DFT results

| compound | symmetry | system | method | result |
|---|---|---|---|---|
| CaMg₂Cu₂(001) slab | No. 12 | 10.0 Å thick | rev-vdW-DF2 | work function 3.22 eV |
| Zr₃FeCo₂Ga₃ | No. 189 | - | LDA | magnetic moment per atom 0.05 μB/atom |